First-principles data

| Crystal | Symmetry | System | Functional | Result |
|---|---|---|---|---|
| V2Ta3N5 | P-6m2 | - | DFT (r2SCAN) | lattice constant a 2.873 Å; lattice constant c 13.90 Å |
| La2C2N4O | C2/c | Br_O, 1 in 6 | hybrid DFT (HSE06) | substitution energy 5.55 eV |